{"formula": "Si", "case": "substitutional cadmium, charge 0, spin 1, about C3v symmetry, nucleus: Si with 3 Si at 2.31 to 2.34 Å and 1 Cd at 2.57 Å, with the most spin, mean of 3 alike", "xc": "DD-PBE0 on HSE06 geometries", "remark": "the ground state is unsure; the isotropic part lacks core polarization", "isotropic ²⁹Si hyperfine coupling a [MHz]": -30.3, "axial ²⁹Si hyperfine coupling b (A∥ = a + 2b) [MHz]": -15.2}